First-principles data

Q: What does ωB97M(2) with measured sublimation enthalpies and rev-vdW-DF2's formation energy of the solid give for the reaction MoCl5(g) + 13/4 SiH4(g) → MoSi2(s) + 5/4 SiCl4(g) + 13/2 H2(g) (remark: the same calculation in ωB97M-V missed its lab check)?
A: The ΔH(298 K) of reaction is -6.37 eV.

Task: estimate the ωB97M(2) with measured sublimation enthalpies result for the reaction RuF5(g) + 5/2 H2O(g) → Ru(s) + 5/4 O2(g) + 5 HF(g) (remark: the same calculation in ωB97M-V missed its lab check).
Answer: ΔH(298 K) of reaction 0.60 eV

Task: estimate the ωB97M(2) with measured sublimation enthalpies result for the reaction Ir(acac)3(g) + 11/6 (CH3)3CNH2(g) → Ir(s) + 6 CH3C(CH2)OH(g) + 5/6 CH3CCH(g) + 11/6 HCN(g) (acac: acetylacetonate) (remark: the same calculation in ωB97M-V missed its lab check).
Answer: ΔH(298 K) of reaction 7.77 eV

Q: What does ωB97M-V with measured sublimation enthalpies give for the reaction Rh(C2H4)2Cp(g) + 5 (CH3)2NNH2(g) → Rh(s) + 5 CH3NCH2(g) + 2 C2H4(g) + 5 HCN(g) + 15/2 H2(g) (remark: this method missed its lab check)?
A: The ΔH(298 K) of reaction is 6.07 eV.

Task: estimate the ωB97M-V with measured sublimation enthalpies result for the overall ALD reaction MoF6(g) + 3 HCHO(g) → Mo(s) + 3 CO(g) + 6 HF(g) (remark: this method missed its lab check).
Answer: ΔH(298 K) of reaction -0.54 eV

Q: What does ωB97M-V with measured sublimation enthalpies and rev-vdW-DF2's formation energy of the solid give for the reaction Ni(acac)2(g) + 2 SiH2I2(g) → NiSi2(s) + 3 C2H2(g) + 4 CO(g) + 4 H2(g) + 4 HI(g) (acac: acetylacetonate) (remark: this method missed its lab check)?
A: The ΔH(298 K) of reaction is 11.69 eV.

Q: What does CCSD(T) with measured sublimation enthalpies and rev-vdW-DF2's formation energy of the solid give for the reaction TiCl4(g) + 4 SiH3N(CH3)2(g) → TiSi2(s) + 4 CH3NCH2(g) + 2 SiCl2(g) + 8 H2(g)?
A: The ΔH(298 K) of reaction is 7.37 eV.